Formula; Space group; Theory; Result
PtS6Cl2; P-1; r²SCAN+rVV10; "nearest neighbours (S–S) 2.04 Å; nearest neighbours (Pt–S) 2.27 Å; nearest neighbours (Pt–Cl) 2.31 Å"
Ba₂CdUO₆; C2/m; r²SCAN with spin–orbit coupling; "valence spin splitting 0.00 meV; valence spin splitting coefficient α 0.00 eV Å; conduction spin splitting 0.00 meV; conduction spin splitting coefficient α 0.00 eV Å"
Ca₂CuGe; P2₁/m; r²SCAN; bulk modulus 42 GPa
Ba₃AlP₃; Pnma; r²SCAN+rVV10; "electrons per atom (filled shells, Ba 5p) 6.0; band centre from the valence band top (filled shells, Ba 5p) -12.87 eV; electrons per atom (filled shells, Al 3p) 2.0; electrons per atom (filled shells, P 3p) 4.6; band centre from the valence band top (filled shells, P 3p) -1.28 eV"
elpasolite-type (NH₄)₂NaCrF₆; -; r²SCAN+U shifted to the HSE06 gap; "onset of direct absorption at 10 per μm 8.67 eV; direct absorption at 589 nm 0.00 per μm; efficiency of an ideal solar cell 0.5 μm thick by direct absorption 0.0 %"
MgRhGa₄; Pmma; r²SCAN; "reflectance (450 nm) 63 %; reflectance (550 nm) 63 %; reflectance (633 nm) 61 %; reflectance (650 nm) 61 %"
Na₂MgIrO₄; P2/m; r²SCAN; "interband ε2 (0.5 eV) 6.8; interband ε2 (0.75 eV) 1.2; interband ε2 (1 eV) 0.23; interband ε2 (1.25 eV) 0.08; interband ε2 (1.5 eV) 0.03; interband ε2 (2 eV) 0.33"
TlCdAlF6; Imma; r²SCAN; "electrons per atom (filled shells, Al 3p) 0.5; band centre from the valence band top (filled shells, Al 3p) -4.05 eV; electrons per atom (filled shells, F 2p) 5.7; band centre from the valence band top (filled shells, F 2p) -2.45 eV"
MgRuIr₂Ga₄; R3̄m; r²SCAN; formation energy -0.4 eV/atom
BaLaBi₂Se₆; P2₁/c; r²SCAN+rVV10; distance to the next valence band 0.00 eV
AgTiPS5; P-1; r²SCAN+rVV10 shifted to the HSE06 gap; "refractive index at long wavelengths 2.63; electronic permittivity 6.93; refractive index at 589 nm 3.20; birefringence at long wavelengths 0.231; birefringence at 589 nm 0.748; onset of direct absorption at 1 per μm 1.84 eV"
Ca₄LaAg₂; P2₁/m; r²SCAN; "electrons per atom (filled shells, La 5d) 2.5; band centre from the Fermi level (filled shells, La 5d) -1.03 eV; electrons per atom (filled shells, La 4f) 0.1; band centre from the Fermi level (filled shells, La 4f) -0.97 eV; electrons per atom (filled shells, Ag 4d) 9.9; band centre from the Fermi level (filled shells, Ag 4d) -5.08 eV"